First-principles data

single gas-phase pair of neutral Cu and Ag atoms, lowest-energy electronic solution found, vs. two non-interacting atoms / scalar-relativistic ωB97M-V (remark: not checked against measurements) / interaction energy (0.7 Å apart) 609.6 eV / interaction energy (0.8 Å apart) 365.9 eV / interaction energy (0.9 Å apart) 228.8 eV / interaction energy (1 Å apart) 145.4 eV / interaction energy (1.1 Å apart) 92.89 eV / interaction energy (1.2 Å apart) 59.28 eV
W5Si3 [I4/mcm, #140], V_Si, Si on Wyckoff site 8h / r2SCAN + defect scattering theory (remark: not checked against measurements; spin-orbit coupling would change it) / residual resistivity in the dilute limit (averaged over directions) 25.6 μΩ cm per at.% / residual resistivity in the dilute limit (along a) 26.3 μΩ cm per at.% / residual resistivity in the dilute limit (along c) 24.2 μΩ cm per at.%
the gas-phase reaction SiH3(NC4H8) → SiH3 + NC4H8, NC4H8: pyrrolidino / a collision-limit estimate on PBE0-D3(BJ) (remark: not checked against measurements) / log10 of an upper bound on the high-pressure rate constant in s⁻¹ (200 °C) -19.7 / log10 of an upper bound on the high-pressure rate constant in s⁻¹ (300 °C) -13.0 / log10 of an upper bound on the high-pressure rate constant in s⁻¹ (400 °C) -8.3
HfO2 (Pca2₁) doped with Sn at 12.5% of the cation sublattice, cell and ions relaxed to zero stress, single Hf28Sn4O64 SQS cell / r2SCAN+rVV10 / volume per cation site 33.16 Å³ / mean polar displacement of the anions from their fluorite sites 0.273 Å
SiCl3I adsorbed on Si-terminated NbSi2(10-12) / optB88-vdW//rev-vdW-DF2 (remark: the same calculation in rev-vdW-DF2 missed its lab check) / adsorption energy (negative if bound) -0.62 eV / formation energy (against HCl(g), SiH4(g), HI(g) and H2(g)) -3.72 eV
reaction Ti(CH3CH(CH2)CH3)CpCl2* → Ti(CH3C(CH2)CH3)CpCl2* + H* on Al-terminated γ-TiAl(110) / harmonic transition-state theory on RPBE//rev-vdW-DF2 (remark: may include the slab's own magnetism; the barrier may be too low, as DFT didn't follow the whole path; the barrier may be far too high, as the path may not begin at the reactant's lowest pose) / log10 of the forward rate constant in s⁻¹ (200 °C) 5.1 / log10 of the forward rate constant in s⁻¹ (300 °C) 6.4 / log10 of the forward rate constant in s⁻¹ (400 °C) 7.4 / log10 of the backward rate constant in s⁻¹ (300 °C, per site at unit coverages) 5.1
reconstructed hydroxylated hexagonal La2O3(0001) (OH-terminated) with 2.5 OH/nm² replaced by Cl, reaction OH(surface) + HCl(g) → Cl(surface) + H2O(g), 1.20 nm² surface cell / r2SCAN+rVV10 (remark: not checked against measurements) / mean reaction energy (from zero up to this coverage) -1.11 eV / mean reaction energy (from 0.8 per nm² up to this coverage) -0.94 eV
RuO2(110), starting from the clean surface, with 7.7 O per nm² each exchanged for 2 Cl, 1.18 nm² surface cell / r2SCAN+rVV10 (remark: a rebuilt layer, which a real surface needn't reach; its electronic state is in doubt) / mean Bader charge before the modification (surface Ru bonded to 2 Cl of the added atoms) 1.87 e / mean Bader charge after the modification (surface Ru bonded to 2 Cl of the added atoms) 1.72 e / mean length of the intact back bonds to O before the modification (surface Ru bonded to 2 Cl of the added atoms) 1.973 Å / mean length of the intact back bonds to O after the modification (surface Ru bonded to 2 Cl of the added atoms) 1.949 Å
single gas-phase pair of neutral Ar and La atoms, lowest-energy electronic solution found, vs. two non-interacting atoms / scalar-relativistic r2SCAN (remark: not checked against measurements; r2SCAN's free La atom has a configuration that isn't the lowest in CCSD(T)) / interaction energy (2.8 Å apart) 0.274 eV / interaction energy (3 Å apart) 0.127 eV / interaction energy (3.25 Å apart) 0.051 eV / interaction energy (3.5 Å apart) 0.021 eV
amorphous Si3N4 with 4.3 NH2 and 4.3 NH per nm², tetrakis(dimethylamido)hafnium adsorbed on a full inhibitor layer of butylamine (bound by BuNH2 → C4H11N*; 1.7 per nm²), less one molecule per cell,, 1.16 nm² cell / transition-state theory on HSE06-D3(BJ)//r2SCAN+rVV10 (remark: not checked against measurements; one patch of a glass that a learned potential made; the slab has a lower form; with estimated vibrations) / Arrhenius activation energy of molecular desorption (250 °C) 1.49 eV / log10 of the rate constant of molecular desorption in s⁻¹ (150 °C) 6.0 / log10 of the rate constant of molecular desorption in s⁻¹ (250 °C) 9.4 / log10 of the rate constant of molecular desorption in s⁻¹ (350 °C) 11.7
WI3* → WI2* + I* on the Si-terminated tetragonal WSi2(112) surface / RPBE//rev-vdW-DF2 / activation barrier from the adsorbed reactant 0.00 eV
MoOCl4 adsorbed on bare Si(100), with buckled dimers (p(2×2)), coverage 0.85 per nm², reacted: split into MoOCl2 (on Si) and 2 × Cl (on Si), 2 Mo-Cl bonds opened / RPBE-D3//r2SCAN+rVV10 (remark: the same calculation in r2SCAN+rVV10 missed its lab check; other products may be lower) / reactive adsorption energy from the gas (negative if exothermic) -4.64 eV
Si vacancy near the SiO2/Si0.75Ge0.25(110) interface (Si0.75Ge0.25 strained to Si), 4.5 Å into the Si0.75Ge0.25 from interface 2, at a site bonded to 1 Ge + 3 Si, Fermi level at the VBM of Si0.75Ge0.25, against Si / r2SCAN (remark: one site in one model; not checked against measurements) / formation energy (charge +1) 3.80 eV / formation energy (charge -1) 3.69 eV
TiN [Fm-3m, #225], slip by 1/2[110] on (001) / r2SCAN / slip vector length 2.993 Å
wurtzite-type AlN with calcium substituted on 4.17% and tin on 4.17% of the cation sites, stress-free, Al44Ca2Sn2N48 SQS supercell, one configuration, monodomain / r2SCAN (remark: the same calculation in r2SCAN+rVV10 missed its lab check) / piezoelectric constant d33 5.8 pm/V / piezoelectric constant d31 -2.4 pm/V / piezoelectric constant d15 -3.0 pm/V / piezoelectric constant d33,f of a clamped film (along c) 4.34 pm/V
one adsorbed Rh atom at an A-type step (square microfacet) of Rh(111) with an alternating Rh–Si step edge / PBEsol (remark: the same calculation in r2SCAN+rVV10 missed its lab check on metal adatoms; the added element's arrangement is assumed; one such structure, met by chance) / adsorption energy from the free atom, once it has entered or rearranged the surface -6.770 eV